{"formula": "ZrNb2C3", "sg": "Immm", "case": "(010) surface, 6.8 Å film", "xc": "v2-sregTM", "work function [eV]": 3.40}
{"formula": "SrRuRhSi2(100) surface", "sg": "I-4m2, No. 119", "case": "film thickness 8.3 Å", "xc": "r²SCAN", "work function [eV]": 3.92}